solid Fe(C8H7F3NOS)2(OtBu) (C8H7F3NOS has SMILES Cc1nc(C=C([O-])C(F)(F)F)sc1C), molecular crystal, space group P-1, Z = 2 in the primitive cell by rev-vdW-DF2 → lowest optical phonon frequency at Γ 26 cm^-1
Mo(C5H4ᵗBu)2H2 in the solid state, molecular crystal, space group P-1, Z = 2 in the primitive cell by rev-vdW-DF2 → lowest optical phonon frequency at Γ 30 cm^-1